1. GaAl2AsSb2(100) slab (I-4m2), 8.5-Å-thick slab: PBEsol surface energy 0.6 J/m2
2. NbMo2CrN4 (P3m1), Ta_Nb defect, 1/4 substitution: PBEsol density of states within about 0.4 eV of the Fermi level 0.504 states/eV per atom
3. InGa4AlSb6 (P2): GW (G0W0@HSE06) theoretical widest gap near the Fermi level 1.004 eV, theoretical gap between filled and empty levels 1.004 eV
4. Sr2Rh3Sb4(001) slab (Fmmm), 13.3-Å-thick slab: HSEsol (remark: doubtful: it includes the strain energy of another functional's geometry) surface energy 0.3 J/m2
5. TlCrVI6(11-20) slab (P312), 10.6-Å-thick slab: PBEsol net moment 0.7 μB/atom
6. Co5GaAl4 (P4/mmm): LDA density of states within about 0.2 eV of the Fermi level 0.523 states/eV per atom
7. MnNiCu2 (I-4m2): r²SCAN+rVV10 density of states within about 0.2 eV of the Fermi level 0.365 states/eV per atom, mean Fermi velocity 6.358 10⁵ m/s, spin polarisation near the Fermi level -13.44 %, largest spin moment on one atom 3.812 μB
8. Ti4Fe5Al (P4/mmm), V_Ti^{0} defect (14-fold site), relative to the pure elements, supercell of 40 atoms: r2SCAN defect formation energy 4.0 eV
9. LaScNi2Si2, (11-20) film, about 8 Å thick (on the ordered crystal's own axes), with Y for the outermost La: r2SCAN work function 4.1 eV
10. ZrTa5C6 (P2/m), V_C^{0} defect (site 3 of 4), 24-site supercell: r2SCAN density of states within about 0.4 eV of the Fermi level 0.317 states/eV per atom
11. Y5Ir2, thin (001)-oriented layer, ca. 7 Å thick, outermost iridium exchanged for copper: PBEsol mean distance to the nearest neighbour 2.725 Å, height between the outermost atoms 5.661 Å, distance from a replaced site to the nearest atom of the rest of the film 2.737 Å
12. CuO (P42/mmc), Si_O defect, 1/16 substitution: PBEsol density of states within about 0.4 eV of the Fermi level 0.513 states/eV per atom
13. GaAl5N4P2 (P3m1), V_N^{0} defect (site 2 of 4), 36-site supercell: r²SCAN0 theoretical gap between filled and empty levels 0.000 eV
14. TiPd9Al2 (P4/mmm): r²SCAN-L density of states within about 0.4 eV of the Fermi level 0.623 states/eV per atom
15. Zr2Si(10-10) slab (P-62m), 6.3-Å-thick slab: PBEsol work function 3.8 eV
16. Ba2Zn2Al (C2/m): OFR2 density of states within about 0.4 eV of the Fermi level 0.764 states/eV per atom
17. InSiTe3 (P-31m), B substituting for Si, 1 in 6: r²SCAN+D3(BJ) lattice constant a 7.018 Å, lattice constant c 7.175 Å, mean distance from the doped site to its 4 nearest neighbours 2.205 Å, change in volume per atom -2.454 %
18. Ga4NPAs2 (I-42m): r2SCAN shear modulus (Hill average) 58.45 GPa, Young's modulus (Hill average) 145.3 GPa, elastic constant C11 148.9 GPa, elastic constant C12 67.79 GPa, elastic constant C13 67.74 GPa, elastic constant C33 145.4 GPa
19. δ′-Ti2N, Sr_Ti defect, 1/20 substitution: r²SCAN+D3(BJ) density of states within about 0.4 eV of the Fermi level 0.526 states/eV per atom
20. La6Ag5Al, (010) film, about 8 Å thick ({110} on the underlying cubic axes): HSE12s theoretical band gap 0.0 eV
21. Mg2CuAs2O8 (P-1): HSE06 energy of formation -1.8 eV/atom
22. Cu4Zn2Ge2S4Te3Se (P1): HISS+SOC (remark: doubtful: it includes the strain energy of another functional's geometry) energy of mixing from Cu2ZnGeS2Te2 and Cu2ZnGeS2Se2 in the C2 structure 6.959 meV/atom
23. Mg7InSn2 (I4/mmm): PBEsol density of states within about 0.4 eV of the Fermi level 0.279 states/eV per atom
24. Pd9Sn2Bi (P4/mmm), Cd_Sn defect, with 12.5% cadmium: AM05 density of states within about 0.4 eV of the Fermi level 0.329 states/eV per atom
25. O1-NiO2 (P-3m1): PBEsol+DMFT largest lasting moment of a d shell in the paramagnet 0.032 μB, largest instantaneous moment of a d shell 1.197 μB
26. BaSr5O6 (C2/m), H_O defect (site 1 of 2), 1/18 substitution: HSE06 theoretical widest gap near the Fermi level 4.296 eV, theoretical gap between filled and empty levels 0.000 eV
27. PuOF (P4/nmm): r²SCAN+SOC (remark: doubtful) density of states within about 0.2 eV of the Fermi level 0.359 states/eV per atom
28. Cd2Zn4S3Se3 (Pmm2), As_Se defect (site 2 of 3), 1/6 substitution: r²SCAN+D3(BJ) substitution energy 2.2 eV
29. CoPt3Ni2Cu2Al8 (I4mm): r2SCAN density of states within about 0.4 eV of the Fermi level 0.273 states/eV per atom, spin polarisation near the Fermi level 1.42 %, largest spin moment on one atom 1.338 μB, energy of mixing from Co2NiCuAl4 and Pt2NiCuAl4 in the P4mm structure -16.87 meV/atom
30. Mg3Pd12Al (P4/mmm), V_Pd^{0} defect (site 5 of 5), 32-site supercell: r2SCAN mean outward shift of the defect site's first shell of neighbours -0.074 Å, largest shift of a host atom 0.358 Å
31. V4AuCuC2(11-20) slab (P-6m2), 7.2-Å-thick slab: GAM density of states within about 0.2 eV of the Fermi level 0.949 states/eV per atom
32. LaCuS2(11-20) slab (P3m1), 8.1-Å-thick slab: PBEsol ionization energy 4.0 eV